{"formula": "Ta3O", "sg": "No. 167", "xc": "r²SCAN", "density [g/cc]": 15.76, "formation energy ΔE_cp relative to the most competing phases [meV atom⁻¹]": 210, "atomisation energy per atom [eV atom⁻¹]": 7.57, "density of states at the Fermi level [per eV per atom]": 0.63}